First-principles data

| Formula | Space group | Case | Functional | Remark | Result |
|---|---|---|---|---|---|
| Cu | Fm-3m | Mn-B pair (Mn on Cu's site and interstitial B), 108-site supercell | DFT-r2SCAN | not checked against measurements; the lone B has another site of nearly the same energy | binding energy (most stable structure identified, positive for attraction and negative for repulsion) -0.009 eV |
| amorphous 5:1:3 indium-gallium-zinc oxide | - | O atom (bonded to 2 In, 1 Ga and 1 Zn; to 1 In, 1 Ga and 1 Zn without the defect; 3.27 Å from the defect) at an O vacancy (charge 0; the missing O was bonded to 2 In and 2 Zn; nearest metals Zn at 1.6 Å, Zn at 1.7 Å, In at 2.0 Å, In at 2.3 Å and Ga at 3.3 Å) | DFT-r2SCAN | not checked against measurements; a learned potential made the glass; the structure isn't a minimum in HSE06; with the core hole its sign may differ | O 1s binding energy shift in the initial-state approximation, relative to the O mean in the pristine film 0.51 eV; defect-induced initial-state shift in the O 1s binding energy of the same atom 0.03 eV |
| decomposition of H2O* to OH* + H* on the (10-15) surface of ruthenium precovered with ethylbenzene at 1.8 molecules per square nanometer | - | 1.69 nm² cell, PhEt: ethylbenzene | rev-vdW-DF2 | this method missed its lab check on clean surfaces' barriers; any barrier to entering the layer is left out | transition-state energy referenced to the vapor-phase reactant 0.06 eV |
| Ge | - | H at an interstitial site neighboring a Sn substitutional, at the measured lattice, charge 0, spin 1/2, about C3v symmetry, nucleus: Ge with 4 Ge at 2.45 Å, 4.11 Å from the atom with the most spin, mean of 3 alike | PBEsol on HSE06 geometries | this charge is never the stable one; not a gapped ground state in this method; sensitive to the k-mesh; rough, as it's sensitive to the k-mesh; the isotropic part lacks core polarization | a_iso(⁷³Ge) -2.96 MHz; anisotropic ⁷³Ge hyperfine coupling constant b (A∥ = a + 2b) -0.24 MHz |
| polar orthorhombic (Pca21) HfO2 with Ce on 12.5% of the cation sites | - | (111) film at 0% biaxial strain, one quasi-random Hf28Ce4O64 cell, uniform polarization reversal with the polar and spacer layers swapping roles | r2SCAN+rVV10 | this method missed its lab check; another path to the same state is lower; real films switch at far lower fields | theoretical intrinsic coercivity from the steepest slope of the polarization-reversal path, forward 13.9 MV/cm; intrinsic Ec from the steepest slope of the path (backward) 13.3 MV/cm |
| Al(N(CH3)2)2F adsorbed on Al-terminated D023-ZrAl3(110) | - | - | r2SCAN+rVV10//rev-vdW-DF2 | the same calculation in rev-vdW-DF2 missed its lab check on binding energies | adsorption free energy in the harmonic approximation at 200 °C and 10 Pa -1.76 eV; adsorption free energy in the harmonic approximation at 300 °C and 10 Pa -1.44 eV; adsorption free energy in the harmonic approximation at 400 °C and 10 Pa -1.13 eV |
| 4H-SiC | - | H at an interstitial site neighboring Cl replacing C, on the hexagonal site of C, net spin 0 μB at charge 0 and 1 μB at charge -1 | DFT-HSE06 | depends on the cell's size | transition level ε(0/−1) measured from the VBM 3.02 eV; transition level ε(0/−1) measured down from the CBM 0.12 eV |
| amorphous GaZnO_x (Ga/Zn = 2/1) | - | O atom (bonded to 3 Ga at 1.84 to 1.95 Å), defect-free, quenched sample 5 | r2SCAN with semicore states | such values missed their lab check; a learned potential made the glass | ¹⁷O C_Q 5.90 MHz |
| amorphous InGaO_x (In/Ga = 1/1) | - | In atom (bonded to 5 O at 2.06 to 2.24 Å), defect-free, quenched sample 5 | LAK on r2SCAN geometries | such values missed their lab check, which had only other elements; a learned potential made the glass | ¹¹⁵In C_Q 223 MHz |
| hydroxylated α-Al2O3(0001), with 15.3 bridging OH per nm² | - | reaction O-AlMeCl* + H2O2 → O-AlCl(OMe)* + H2O (oxidant's insertion; following O-H* + AlMe2Cl → O-AlMeCl* + CH4; the grafted Al is bonded to one O and two OH of the surface), 1.37 nm² cell | r2SCAN+rVV10 | not checked against measurements | largest energy rise from any state to any later state along the reaction coordinate, including product desorption 0.64 eV |
| 2H-MoS2 | - | Ti replacing Mo neighboring O replacing S, 2H polytype, at the measured lattice, charge -2 | DFT-r2SCAN | - | ⟨q_Bader⟩ over 2 S atoms at 4.0 Å from the defect centre -0.66 e; ⟨q_Bader⟩ over 2 Mo atoms at 4.1 Å from the defect centre 1.24 e |
| amorphous InZnO_x (In/Zn = 1/1) | - | O atom (neighbours Zn at 2.04 Å (which has 5 O), In at 2.11 Å (6 O), In at 2.18 Å (3 O), In at 2.23 Å (6 O); 3.4 Å from the defect) at an O vacancy (charge 0; the missing O was bonded to 2 In and 2 Zn; nearest metals In at 1.4 Å, Zn at 1.7 Å, In at 2.6 Å, Zn at 2.7 Å and Zn at 3.0 Å), 1 eV broadening, energy scale calibrated to ZnO's measured peak | r2SCAN with half a core hole | not checked against measurements; a learned potential made the glass; it may ionize in a larger cell | peak absorption cross section at the oxygen K edge (1st peak out of 2) 1.15 Mb; O K-edge XAS peak cross-section (peak 2 of 2) 0.89 Mb |
| TaN | P-62m | ε-phase structure, in shear on (01-10) along [0001], other stresses relaxed | DFT-r2SCAN | - | τ_true at shear strain γ = 1.4% 2.85 GPa; τ_true at shear strain γ = 3.5% 7.07 GPa; τ_true at shear strain γ = 7% 13.8 GPa; τ_true at shear strain γ = 10.5% 19.8 GPa; τ_true at shear strain γ = 14% 24.8 GPa; τ_true at shear strain γ = 17.5% 28.6 GPa |
| SnSSe-on-SnS2 bilayer, AbC BcA stacked, with the SnSSe layer ordered S-Sn-Se upward | - | sites lettered from the bottom, anions in capitals, strained to a common lattice | r2SCAN+rVV10 | not checked against measurements | absolute Γ-point VBM position (referenced to the vacuum above) -6.235 eV; fraction of the VBM state localized on layer 1 from the bottom 0.00 %; fraction of the VBM state localized on layer 2 from the bottom 100 %; CBM at M vs. vacuum (top surface) -5.163 eV; contribution of layer 1 from the bottom to the conduction band minimum 38 %; contribution of layer 2 from the bottom to the conduction band minimum 62 % |
| gaseous BBrI2 | - | name: bromodiiodoborane | G0W0@ωB97X-D3(BJ)//ωB97X-D3(BJ) | not checked against measurements | binding energy of occupied level 9, counted from the highest, with levels of like energy grouped 21.4 eV; binding energy of occupied level 10, counted from the highest, with levels of like energy grouped 22.3 eV; binding energy of occupied level 11, counted from the highest, with levels of like energy grouped 25.1 eV |
| layered hexagonal (held flat) AlN with Mg on 25% of the cation sites and Hf on 25% of the cation sites, with the dopants confined to every second basal plane | - | stress-free, Al24Mg12Hf12N48 cell | r2SCAN+rVV10 | - | effective coordination number of N 4.6; mean N bond length 2.047 angstrom |